Computed values

r²SCAN+rVV10 run on U3HfSb5 in P63/mcm finished: density = 10.7 g/cm³
r²SCAN+rVV10 run on SrCaCuTe3 in Cmcm finished: wavelength (dip in reflectance) = 680 nm, reflectance (dip in reflectance) = 9 %
DFT (r2SCAN) run on MgB2H6 in P1 finished: mean electron effective mass = 2.20 electron masses
DFT (r2SCAN) run on Pd3Zn3Al in R-3m (remark: metallic, and in good metals electrons carry most of the heat) finished: bulk over shear modulus = 3.45, longitudinal sound speed = 4.75 km/s, transverse sound speed = 2.17 km/s, mean sound speed = 2.45 km/s, Debye temperature = 293 K, minimum lattice thermal conductivity = 0.82 W/(m K)
DFT (r2SCAN) run on Ca2Au6In in P-3m1 finished: unscreened plasma energy of free electrons = 5.04 eV, least unscreened plasma energy over polarisations = 3.61 eV, lowest plasmon = 9.34 eV, plasmonic quality −ε1/ε2 at 633 nm = 1.1, sunlight absorbed by an opaque piece = 27 %, daylight through a 10 nm film = 32 %
r²SCAN+U run on Sr6Ca2Mn3Fe5O24 in P2 finished: states at the Fermi level per eV per atom of its element (Sr 4d) = 0.004, states at the Fermi level per eV per atom of its element (Ca 3d) = 0.004, states at the Fermi level per eV per atom of its element (Mn 3d) = 0.065, states at the Fermi level per eV per atom of its element (Fe 3d) = 0.13, states at the Fermi level per eV per atom of its element (O 2p) = 0.14
r²SCAN+rVV10 run on Na2Cu(C5O5)2·6H2O in P-1 finished: electrons per atom (filled shells, O 2p) = 4.8, band centre from the valence band top (filled shells, O 2p) = -4.35 eV
r²SCAN+U run on PuAm2O6 in P-3m1 finished: electrons per atom (filled shells, Pu 6d) = 1.3, band centre from the Fermi level (filled shells, Pu 6d) = -4.31 eV, electrons per atom (filled shells, Pu 5f) = 4.7, band centre from the Fermi level (filled shells, Pu 5f) = -1.94 eV, electrons per atom (filled shells, Am 6d) = 1.2, band centre from the Fermi level (filled shells, Am 6d) = -4.24 eV